First-principles data

| crystal | symmetry | functional | remark | result |
|---|---|---|---|---|
| ScVF₆ | Fm3̄m | r2SCAN+U | - | relative volume change on filling with lithium -9.0 %; average Li intercalation voltage 2.41 V; mean binding energy of lithium atoms occupying interstitial voids 2.41 eV atom⁻¹; decomposition energy after filling with lithium (negative if stable) 34 meV atom⁻¹; V_avg for Li intercalation 2.41 V |
| CuNiF₆ | P1̄ | r2SCAN+U | - | relative volume change on filling with lithium 6.4 %; average Li intercalation voltage 6.08 V; mean binding energy of lithium atoms occupying interstitial voids 6.08 eV atom⁻¹; lithium atoms accommodated per host formula unit 0.5; decomposition energy after filling with lithium (negative if stable) 27 meV atom⁻¹ |
| R-MnO₂ | - | r2SCAN+U | - | relative volume change on filling with lithium 14.7 %; average Li intercalation voltage 3.27 V; mean binding energy of lithium atoms occupying interstitial voids 3.27 eV atom⁻¹; lithium atoms accommodated per host formula unit 0.5; decomposition energy after filling with lithium (negative if stable) 35 meV atom⁻¹ |
| cubic FeF₃ | Pm3̄m | r2SCAN+U | - | relative volume change on filling with lithium -6.6 %; average Li intercalation voltage 3.32 V; mean binding energy of lithium atoms occupying interstitial voids 3.32 eV atom⁻¹; decomposition energy after filling with lithium (negative if stable) 29 meV atom⁻¹; V_avg for Li intercalation 3.32 V |
| SrMnF6 | R-3m | r2SCAN+U | - | relative volume change on filling with lithium 23.0 %; average Li intercalation voltage 4.24 V; mean binding energy of lithium atoms occupying interstitial voids 4.24 eV atom⁻¹; decomposition energy after filling with lithium (negative if stable) 17 meV atom⁻¹; V_avg for Li intercalation 4.24 V |
| zircon-type NdCrO₄ | - | r2SCAN+U | 4f levels left out | relative volume change on filling with lithium 4.8 %; average Li intercalation voltage 2.66 V; mean binding energy of lithium atoms occupying interstitial voids 2.66 eV atom⁻¹; lithium atoms accommodated per host formula unit 1; decomposition energy after filling with lithium (negative if stable) 65 meV atom⁻¹ |
| Co₆OF₁₁ | Amm2 | r2SCAN+U | - | relative volume change on filling with lithium 5.4 %; average Li intercalation voltage 2.96 V; mean binding energy of lithium atoms occupying interstitial voids 2.96 eV atom⁻¹; decomposition energy after filling with lithium (negative if stable) 64 meV atom⁻¹; V_avg for Li intercalation 2.96 V |
| NiV2O6 | C2/c | r2SCAN+U | - | relative volume change on filling with lithium -2.1 %; average Li intercalation voltage 2.83 V; mean binding energy of lithium atoms occupying interstitial voids 2.83 eV atom⁻¹; decomposition energy after filling with lithium (negative if stable) 51 meV atom⁻¹; V_avg for Li intercalation 2.83 V |
| Mn3CrO8 | P2/m | r2SCAN+U | - | relative volume change on filling with lithium 17.8 %; average Li intercalation voltage 3.36 V; mean binding energy of lithium atoms occupying interstitial voids 3.36 eV atom⁻¹; lithium atoms accommodated per host formula unit 2; decomposition energy after filling with lithium (negative if stable) 54 meV atom⁻¹ |
| CuCr₂O₇ | Cmcm | r2SCAN+U | - | relative volume change on filling with lithium -8.8 %; average Li intercalation voltage 3.71 V; mean binding energy of lithium atoms occupying interstitial voids 3.71 eV atom⁻¹; lithium atoms accommodated per host formula unit 1; decomposition energy after filling with lithium (negative if stable) 50 meV atom⁻¹ |
| RaVF₆ | R3̄m | r2SCAN+U | - | relative volume change on filling with lithium 16.6 %; average Li intercalation voltage 3.32 V; mean binding energy of lithium atoms occupying interstitial voids 3.32 eV atom⁻¹; decomposition energy after filling with lithium (negative if stable) -17 meV atom⁻¹; V_avg for Li intercalation 3.32 V |